AlGaK2Te4 [I-42m]; DFT-r2SCAN; electron effective mass m*: 0.34 m_0
IMgSbSe2 [C2/m]; DFT-PBEsol; electron effective mass m*: 0.26 m_0
SSeTe2Zn4 [I-42m]; DFT-r2SCAN; electron effective mass m*: 0.14 m_0
K2RbSc3Te6 [Cm]; DFT-PBEsol (remark: doubtful); electron effective mass m*: 0.65 m_0